Simulation summary

compound, system, theory, remark, result
zinc-blende ZnS, "P-on-S substitution, charge +3, C1 symmetry, local vibrational mode: the 2nd highest of 4 found about its light atoms, mainly a stretch of S-P", r2SCAN, "the defect has a further local mode, which wasn't calculated; the cell may be too small", "vibrational frequency in the harmonic approximation 419 cm-1; vibrational wavenumber in the harmonic approximation using a cell with 64 sites and a single k point 412 cm-1; ω_harm (³²S → ³⁴S, one atom 2.19 Å from the defect P) 414 cm-1"
amorphous In-Ga-Zn-O (In:Ga:Zn = 2:3:1), "Ga atom (bonded to 4 O at 1.85 to 1.87 Å), sample 4, generated by quenching, no defect introduced", r2SCAN, "such values missed their lab check; a learned potential made the glass; the sign means little, as η is near 1", ⁷¹Ga QCC (C_Q) 11.9 MHz; η (EFG) 0.99